First-principles data

Se2SnSr (Cm), electrons in the conduction band by HSE06 + spin-orbit coupling -> peak relaxation-time-normalized power factor at 600 K with S at least 100 μV K⁻¹ in absolute value 14 ×10¹⁰ W/(m K² s), peak relaxation-time-normalized power factor at 900 K with S at least 100 μV K⁻¹ in absolute value 33 ×10¹⁰ W/(m K² s)
Sr2Cu2ZrSe5 (C2/m) by r2SCAN -> single-axis rms displacement u_rms (Sr, 0 K) 0.049 Å, single-axis rms displacement u_rms (Cu, 0 K) 0.052 Å, single-axis rms displacement u_rms (Zr, 0 K) 0.043 Å, single-axis rms displacement u_rms (Se, 0 K) 0.044 Å
Cs2VF4 (I4/mmm), at 300 K by r2SCAN+U -> median mean free path of heat-carrying phonons 27 nm, median phonon group velocity (heat-carrying modes) 2.0 km/s, median lifetime of heat-carrying phonons 12 ps
Hf5Te4 (I4/m), at 300 K by r2SCAN -> median mean free path of heat-carrying phonons 32 nm, median phonon group velocity (heat-carrying modes) 1.7 km/s, median lifetime of heat-carrying phonons 17 ps
Sc(H2PO4)3 (R3c) by r2SCAN (remark: signs depend on the cell's orientation) -> piezoelectric matrix element e15 (stress-charge form) 0.14 C/m², piezoelectric matrix element e22 (stress-charge form) -0.06 C/m², piezoelectric matrix element e31 (stress-charge form) 0.01 C/m², piezoelectric matrix element e33 (stress-charge form) 0.49 C/m²
Cu3SbSe3 (Pnma) by r2SCAN -> phonon contribution to the Helmholtz free energy (T = 50 K) 22 meV/atom, phonon contribution to the Helmholtz free energy (T = 100 K) 15 meV/atom, phonon contribution to the Helmholtz free energy (T = 200 K) -12 meV/atom, phonon contribution to the Helmholtz free energy (T = 298 K) -50 meV/atom, phonon contribution to the Helmholtz free energy (T = 600 K) -212 meV/atom, phonon contribution to the Helmholtz free energy (T = 1000 K) -486 meV/atom
Hf2S3Se (P-3m1), at 300 K by r2SCAN+rVV10 -> cubic anharmonic force as a percentage of the harmonic force at classical thermal displacements 17, four-phonon percentage of the total scattering rate of heat-carrying phonons 7, percentage contribution of tunneling to thermal conductivity 3
double perovskite Ca2InNbO6, at 300 K by r2SCAN -> frequency at 50% cumulative lattice thermal conductivity 66 1/cm, frequency at 90% cumulative lattice thermal conductivity 199 1/cm
413 MAX phase AlN3Ti4 by r2SCAN + spin-orbit coupling (remark: The undoped crystal's own electrons and holes change the coefficient by 10 μV/K or more up to 10²¹ per cm³ at 300 K, up to 10²¹ at 600 K and up to 10²¹ at 900 K, and the second set's often at heavier doping and lower temperature too. Those values, of which some even have their sign reversed, hang on the overlap, and on giving electrons and holes the same relaxation time. r2SCAN can close a real gap. HSE06 gives these bands no gap) -> intrinsic electron or hole concentration at 300 K 4.2e+20 cm⁻³, intrinsic electron or hole concentration at 600 K 6.2e+20 cm⁻³, intrinsic electron or hole concentration at 900 K 9.4e+20 cm⁻³
GeO5Sr3 (P-43m) by r2SCAN -> ε_inf 3.21, ionic dielectric constant ε_ion 7.30, index of refraction 1.79, optical anisotropy Δn 0.000, reflectance in the transparent region below the gap 0.081, electronic contribution to the polarizability 15.1 Å³ per formula unit
barium pyroselenite (P2_1/c) by r2SCAN -> ε(0) 9.4
dicopper oxide (P2_1/m) by r2SCAN + spin-orbit coupling (remark: The undoped crystal's own electrons and holes change the coefficient by 10 μV/K or more up to 10²⁰ per cm³ at 300 K, up to 10²⁰ at 600 K and up to 10²¹ at 900 K, and the second set's often at heavier doping and lower temperature too. Those values, of which some even have their sign reversed, hang on the overlap, and on giving electrons and holes the same relaxation time. r2SCAN can close a real gap. HSE06 gives these bands a gap of 0.35 eV) -> undoped Seebeck coefficient along the third-best conducting direction at 300 K 52 uV/K, undoped Seebeck coefficient along the third-best conducting direction at 600 K 65 uV/K, undoped Seebeck coefficient along the third-best conducting direction at 900 K 61 uV/K
O4TiV (Pmn2_1) by r2SCAN+U and HSE06 -> highest longitudinal-optic (LO) polar mode frequency 935 1/cm
orthorhombic antimony(III) sulfide, electrons in the conduction band by PBEsol on HSE06 bands + spin-orbit coupling -> charge-carrier drift mobility μ at a temperature of 300 K 31 cm²/Vs, weighted mobility (T = 300 K) 45 cm²/Vs, diffusivity at 300 K 0.80 cm²/s, transport relaxation time τ at 300 K 8.3 fs, relative contribution of the acoustic branches to electrical resistivity (nearest 5%) 5, 300 K effective mass for conductivity calculations 0.47 m_0
Ge4Y5 (Cmce), at 300 K by r2SCAN (remark: metallic, and in good metals electrons carry most of the heat; the lattice part leaves out scattering by electrons, so may be too high) -> Wiedemann–Franz electronic thermal conductivity at 300 K 6.7 W m⁻¹ K⁻¹, lattice contribution to the thermal conductivity parallel to a 2.2 W m⁻¹ K⁻¹, κL along b 2.2 W m⁻¹ K⁻¹, κ_lat (c axis) 2.5 W m⁻¹ K⁻¹
monoclinic strontium monoaluminate by r2SCAN (remark: signs depend on the cell's orientation) -> linear electro-optic coefficient r22 1.04 pm/V, linear electro-optic coefficient r32 0.61 pm/V, linear electro-optic coefficient r52 -0.38 pm/V, linear electro-optic coefficient r12 0.37 pm/V, linear electro-optic coefficient r61 -0.31 pm/V, linear electro-optic coefficient r43 0.14 pm/V
Cu2La2O5 (C2/m), at 600 K by r2SCAN -> cubic anharmonic force as a percentage of the harmonic force at classical thermal displacements 25, four-phonon percentage of the total scattering rate of heat-carrying phonons 11, percentage contribution of tunneling to thermal conductivity 16
CdZn4Se5 (R3m) by r2SCAN -> ΔEf -0.82 eV/atom
Li10B14O25Cl2 (F23) by r2SCAN -> powder SHG coefficient 0.08 pm/V, largest nonlinear optical coefficient d with fundamental and second harmonic polarised in the same direction 0.11 pm/V, index of refraction 1.641, Miller's rule coefficient Δ 0.016 pm/V
YRh3B2 (P6/mmm) by r2SCAN -> plasma frequency 4.9 eV, Fermi velocity vF (rms) 0.58 ×10⁶ m/s, N_↑(EF) + N_↓(EF) 0.36 per eV per atom, dimensionless electron–phonon coupling (EPC) strength λ 0.72, transport EPC parameter 0.79, phonon energy at which the cumulative transport electron-phonon coupling reaches half its total 11 meV
CsTmZnTe3 (Cmcm) by r2SCAN+rVV10 and r2SCAN -> frequency of the strongest IR mode 105 1/cm, integrated IR intensity (strongest peak) 225 km/mol, total IR intensity 759 km/mol, highest longitudinal-optic (LO) polar mode frequency 200 1/cm
LaO6Rh2 (P-31m) by r2SCAN -> phonon contribution to the Helmholtz free energy (T = 50 K) 64 meV/atom, phonon contribution to the Helmholtz free energy (T = 100 K) 62 meV/atom, phonon contribution to the Helmholtz free energy (T = 200 K) 52 meV/atom, phonon contribution to the Helmholtz free energy (T = 298 K) 34 meV/atom, phonon contribution to the Helmholtz free energy (T = 600 K) -56 meV/atom, phonon contribution to the Helmholtz free energy (T = 1000 K) -232 meV/atom
strontium dicarbide-I, positive charge carriers (holes) by r2SCAN + spin-orbit coupling -> thermopower S with 1e+18 carriers/cm³ at 900 K 858 uV/K, thermopower S with 1e+19 carriers/cm³ at 900 K 660 uV/K, thermopower S with 1e+20 carriers/cm³ at 900 K 462 uV/K, thermopower S with 1e+21 carriers/cm³ at 900 K 267 uV/K
CuAu-ordered AsGa2P by r2SCAN -> implicit (volume expansion) part of the temperature derivative of the energy gap at 300 K 0.05 meV/K, ΔEg from zero-point lattice expansion 15 meV, implicit (lattice dilation) shift of Eg at 300 K from its static-lattice value 34 meV
B2 calcia, positive charge carriers (holes) by HSE06 + spin-orbit coupling -> thermopower S with 1e+18 carriers/cm³ at 300 K 598 uV/K, thermopower S with 1e+19 carriers/cm³ at 300 K 401 uV/K, thermopower S with 1e+20 carriers/cm³ at 300 K 211 uV/K, thermopower S with 1e+21 carriers/cm³ at 300 K 71 uV/K
AgCu2S4Sb (I-42m) by r2SCAN (remark: may be too low, without LO-TO splitting) -> phonon cutoff frequency 343 1/cm
HfP2S6 (Fdd2) by r2SCAN and r2SCAN+rVV10 -> ε(0) 7.6
BBaO4Sb (Pnma) by r2SCAN -> ε_inf 3.62, index of refraction 1.90, optical anisotropy Δn 0.232, reflectance in the transparent region below the gap 0.097, electronic contribution to the polarizability 12.0 Å³ per formula unit, highest longitudinal-optic (LO) polar mode frequency 1367 1/cm
phosphorus dioxide fluoride (P2_12_12_1), positive charge carriers (holes) by HSE06 + spin-orbit coupling -> (PF/τ)_max (300 K) 18 ×10¹⁰ W/(m K² s), (PF/τ)_max (600 K) 23 ×10¹⁰ W/(m K² s), (PF/τ)_max (900 K) 23 ×10¹⁰ W/(m K² s)
CdUO4 (Cmmm) by r2SCAN -> calculated Eg^dir (with SOC) 1.93 eV
double perovskite NdO6Sr2Ta, at 300 K by r2SCAN -> cubic anharmonic force as a percentage of the harmonic force at classical thermal displacements 16, four-phonon percentage of the total scattering rate of heat-carrying phonons 15, percentage contribution of tunneling to thermal conductivity 23
iron cobaltite (Imma), at 300 K by r2SCAN+U -> lattice contribution to the thermal conductivity parallel to a 32 W m⁻¹ K⁻¹, κL along b 32 W m⁻¹ K⁻¹, κ_lat (c axis) 31 W m⁻¹ K⁻¹